## (101)-oriented α-cristobalite SiO₂ with a single-silanol surface concentration of 4.9 × 10¹⁴ cm⁻², O atom (in CH3Cl2HfO; bonded to C and Hf; accepting an H bond from O) of the adsorbed product of the step O-HfCl3* + MeOH → O-HfCl2(OMe)* + HCl (earlier: HfCl4 binds at O-H and loses Cl as HCl), adsorbed at a surface density of 0.61 × 10¹⁴ per cm²
PBEsol ΔSCF on r2SCAN+rVV10 geometries results
remark: its lab check passed, but had no case like this; the product may have lower forms
core-level O 1s binding energy (from the vacuum level of the adsorbate-free surface, calibrated to one measured line): 537.54 eV
core-level O 1s binding-energy shift (relative to the substrate's own line): -0.41 eV